low-cristobalite SiO<sub>2</sub> (101) facet terminated by single silanols at 4.9/nm², adsorbed product of the step O-Hf(C5H5)2Cl* + H2O → O-Hf(C5H5)2(OH)* + HCl (earlier: HfCp2Cl2 binds at O-H and loses Cl as HCl), at a coverage of 0.61/nm²
functional: r²SCAN on r²SCAN+rVV10 geometries
remark: the product may have lower forms
shift of the vacuum level by the adsorbate (relative to the adsorbate-free surface): -0.82 eV